Calculated properties

C54 titanium digermanide (#70), (001)-oriented surface, thickness t = 4.4 Å
functional: PBEsol
surface energy: 1.57 J/m²

B2NP (#160), (11-20)-oriented surface, thickness t = 5.8 Å
functional: LDA
electron affinity: 4.46 eV